DFT results

When Ga2Al3P5 [Cm, No. 8] (+1.5% [100] uniaxial strain, lateral dimensions fixed) is calculated with PBEsol, the E_onset (α = 10 μm⁻¹) is 2.888 eV, the reflectivity at 589 nm is 31.89 %, the n(589 nm) is 3.595, the optical constant k at λ = 589 nm is 0.013, the n(193 nm) is 1.181 and the optical constant k at λ = 193 nm is 2.724. We ran DD-r2SCANH on Kr [Im-3m] and found that its E_onset (α = 10 μm⁻¹) is 12.34 eV, its reflectivity at 589 nm is 2.240 %, its n(589 nm) is 1.352, its optical constant k at λ = 589 nm is 0.000, its n(193 nm) is 1.394 and its optical constant k at λ = 193 nm is 0.000. When Kr (solid, Fm-3m) is measured, the refractive index is 1.346 (at 546.1 nm, solid at the triple point). When lanthanum trifluoride [P63/mmc, No. 194] is calculated with r2SCAN, the E_onset (α = 10 μm⁻¹) is 7.316 eV, the reflectivity at 589 nm is 6.229 %, the n(589 nm) is 1.665, the optical constant k at λ = 589 nm is 0.000, the n(193 nm) is 1.892 and the optical constant k at λ = 193 nm is 0.000. As measured, LaF3 (P-3c1) has a refractive index of 1.615 (single crystal, at 442 nm, 300 K). We ran r2SCAN on In4Al2P3As3 [P3m1] and found that its E_onset (α = 10 μm⁻¹) is 2.603 eV, its reflectivity at 589 nm is 30.81 %, its n(589 nm) is 3.485, its optical constant k at λ = 589 nm is 0.174, its n(193 nm) is 1.324 and its optical constant k at λ = 193 nm is 2.582.